PbAs2O6 (space group P-31m, trigonal) by PBE -> bulk modulus B 110 GPa
WHfMo2S5Se3 (space group Pm, monoclinic) by GFN1-xTB (tight binding) (remark: doubtful: it relaxed to a cell whose proportions differ from the given one's by over 8%) -> bulk modulus B 48 GPa
Bi3Ni3S8 (space group R-3m) by PET-OMat-S (machine-learned potential) -> bulk modulus B 65 GPa
SrCdSbF (space group P4/nmm, tetragonal) by RPBE -> bulk modulus B 39 GPa
CrMnSe2 (space group P-3m1) by PET-OMat-S (machine-learned potential) (remark: not the ground state) -> bulk modulus B 37 GPa
TaNb3N4 (space group C2) by SevenNet-0 (machine-learned potential) -> bulk modulus B 318 GPa
ordered Al0.5In0.5BO3 (space group R-3, rhombohedral) by PBEsol -> bulk modulus B 191 GPa
ordered AlP0.25Sb0.5As0.25 (space group Pmm2, orthorhombic) by PBEsol -> bulk modulus B 64 GPa
platinum lithium silver hydride PtLiAgH2 (space group C2/c, monoclinic) by PET-OMat-S (machine-learned potential) -> bulk modulus B 67 GPa
ordered Na2Si0.5Ge0.5O3 (space group Cm, monoclinic) by PBEsol -> bulk modulus B 61 GPa
Ti2VFe3 intermetallic (space group P-3m1, trigonal) by PET-OMat-S (machine-learned potential) -> bulk modulus B 188 GPa
ScInAl2O6 (space group R3) by r2SCAN -> bulk modulus B 193 GPa
Li6AsPO8 (space group Pm, monoclinic) by PBEsol -> bulk modulus B 71 GPa
SnGe4Te5 (space group R3m) by LDA -> bulk modulus B 44 GPa
Nb3WC4 (space group Pm-3m) by PBEsol -> bulk modulus B 338 GPa
yttrium scandium nitride YScN2 (space group C2/m, monoclinic) by PET-MAD-S 1.6 (machine-learned potential) -> bulk modulus B 159 GPa
InGaAlAs3 (space group Imm2) by PBE -> bulk modulus B 58 GPa
NaCl-type barium oxide by MACE-MPA-0 (machine-learned potential) -> bulk modulus B 64 GPa [lab value: bulk modulus 69 GPa (NaCl type)]
zirconium molybdenum nitride ZrMoN2 (space group P-6m2, hexagonal) by PBE -> bulk modulus B 279 GPa
gallium aluminum nitride GaAl6N7 (space group R3m, rhombohedral) by MACE-MPA-0 (machine-learned potential) -> bulk modulus B 197 GPa
SnSi5Ge6 (space group P3m1, trigonal) by PET-OMat-S (machine-learned potential) -> bulk modulus B 66 GPa
tungsten ruthenium nitride WRuN (space group P4/nmm, tetragonal) by PET-OMAD-S (machine-learned potential) -> bulk modulus B 326 GPa
Mg3SnGe2Si2N8 (space group P1, triclinic) by SevenNet-0 (machine-learned potential) -> bulk modulus B 130 GPa
Pb5S4Se (space group Immm) by PET-OMat-S (machine-learned potential) -> bulk modulus B 49 GPa